Simulation summary

LDA gives a neutral platinum vacancy in PtCo<sub>2</sub>Y<sub>5</sub> (Fmmm, #69) (32-site supercell) a DOS near E<sub>F</sub> (about ±0.4 eV) of 1.061 states/eV per atom.
r2SCAN+D3(BJ) gives a neutral tantalum vacancy (6-fold site) in W<sub>2</sub>Ta<sub>2</sub>S<sub>7</sub>Te (P1, #1) (24-site supercell) a DOS near E<sub>F</sub> (about ±0.4 eV) of 0.385 states/eV per atom.
PBEsol predicts that Zr substituting for Hf (site 2 of 2) in Hf3Ta4C7 (P-1) (1 in 6) has a DOS near E<sub>F</sub> (about ±0.4 eV) of 0.271 states/eV per atom.
OFR2 gives a neutral nickel self-interstitial in NiPd<sub>3</sub>Ca<sub>2</sub>As<sub>4</sub> (P-4m2, #115) (30-site supercell) a DOS near E<sub>F</sub> (about ±0.4 eV) of 0.490 states/eV per atom.
OFR2 gives a germanium dopant on an indium site (next to 2 N) in In<sub>4</sub>N<sub>3</sub>As (Pmm2, #25) (1 of 16 replaced) a DOS near E<sub>F</sub> (about ±0.4 eV) of 0.086 states/eV per atom.
r2SCAN predicts that a neutral molybdenum-on-rhodium antisite in RhIrMo<sub>2</sub> (Pmm2, #25) (32-site supercell) has a DOS near E<sub>F</sub> (about ±0.4 eV) of 0.792 states/eV per atom.
PBEsol gives a calcium dopant on a titanium site in AlCu<sub>2</sub>Ti (Fm-3m, #225) (1 of 8 replaced) a DOS near E<sub>F</sub> (about ±0.4 eV) of 0.378 states/eV per atom.
PBEsol gives a neutral magnesium-on-tin antisite (site 3 of 3) in Sn<sub>4</sub>Pt<sub>3</sub>La<sub>2</sub>Mg (P-4m2, #115) (30-site supercell) a DOS near E<sub>F</sub> (about ±0.4 eV) of 0.468 states/eV per atom.
optB86b-vdW predicts that Ag substituting for Ga in Cr2GaC MAX phase (P63/mmc) (1 in 8) has a DOS near E<sub>F</sub> (about ±0.4 eV) of 0.869 states/eV per atom.
PBEsol predicts that Ag<sub>8</sub>ZrHfSc<sub>10</sub> (I4/mmm, #139) has a DOS near E<sub>F</sub> (about ±0.4 eV) of 1.080 states/eV per atom and a ΔH<sub>mix</sub> relative to Sc<sub>5</sub>HfAg<sub>4</sub> (P4/mmm) and Sc<sub>5</sub>ZrAg<sub>4</sub> (P4/mmm) of 0.316 meV/atom.
HISS predicts that Pd<sub>3</sub>Sc<sub>3</sub>Mg<sub>2</sub> (P6<sub>3</sub>/mcm, #193) has a DOS near E<sub>F</sub> (about ±0.4 eV) of 0.590 states/eV per atom.
HSE06 predicts that Au<sub>12</sub>Ge (Im-3, #204) (remark: doubtful) has a DOS near E<sub>F</sub> (about ±0.4 eV) of 0.306 states/eV per atom.